Simulation summary

1. CsLiZnF4 [P4/mmm], under 4 GPa: PBEsol direction-averaged hole mass mh (harmonic mean) 1.453 m0
2. Ca3NAs [Pm-3m]: LDA electron effective mass 0.22 m0